Calculated properties

formula, symmetry, functional, shear modulus [GPa], Young's modulus of elasticity [GPa]
CoGd7O16Sc8, "R-3m, rhombohedral", r²SCAN, 51, 133
Li8Mg7O16Rb8V, "P1, triclinic", r²SCAN, 24, 62